a normal Si–Si bond plus one extra S atom near the interface of SiO₂ with Si₀.₅Ge₀.₅(001) pseudomorphically strained to Si (d_int = 1.6 Å (in Si₀.₅Ge₀.₅, from interface #1)) was studied in HISS (remark: one site in one model; shallow levels aren't counted), where its equilibrium defect charge state across the full band gap of Si₀.₅Ge₀.₅ equals 0.00 e.